* tetragonal YB2C2 (001) surface [P4/mbm], top layer half a plane of Y, then B2C2: DFT (r2SCAN) outward displacement of the outermost Y atoms relative to the slab centre -0.15 Å
* cubic dysprosium oxide, ruthenium interstitial: r2SCAN with HSE06 band edges (remark: further charges may be stable; 4f levels left out) (1+/0) thermodynamic transition level above the valence band edge 4.32 eV, donor ionization energy (1+/0) 1.16 eV, acceptor ionization energy (0/1-) 4.58 eV, (0/1-) thermodynamic transition level below the conduction band edge 0.91 eV, (1-/2-) thermodynamic transition level above the valence band edge 4.59 eV, (1-/2-) thermodynamic transition level below the conduction band edge 0.90 eV
* hexagonal BABF [P-62c], vacancy on the boron sublattice: r2SCAN with HSE06 band edges (2-/3-) thermodynamic transition level above the valence band edge 4.45 eV, (2-/3-) thermodynamic transition level below the conduction band edge 3.85 eV
* LaSF [P4/nmm], neutral F vacancy, F-rich: DFT (r2SCAN) unrelaxed defect formation energy 6.38 eV
* cubic Laves phase YCo2 (110) surface, top layer half a plane of Co, then YCo: DFT (r2SCAN) γ_avg 1.58 J/m2, mean direction-averaged surface stress (tensile positive) 1.5 N/m
* orthorhombic cesium thallium bromide (Cs2TlBr5) [Pnma], (100) surface plane, top layer half a plane of Cs, then Cs, 3 Br, 3 Br, half a plane of Cs and Tl: r2SCAN+rVV10 specific surface energy 0.25 J/m2
* hexagonal magnesium rhodium iridium germanide (Mg4RhIrGe2) [P-6m2], (0001) surface plane, top layer Mg, then RhGe and, on the other side, top layer Mg, then IrGe: DFT (r2SCAN) γ_avg 0.89 J/m2, mean direction-averaged surface stress (tensile positive) 0.9 N/m
* hexagonal Sb2Te (01-11) surface, top layer Te, then Sb: r2SCAN+rVV10 specific surface energy 0.47 J/m2